DFT results

low-temperature phase MnBi [P63/mmc] was studied in r2SCAN meta-GGA, where its G equals 26 GPa and its Young modulus equals 66 GPa.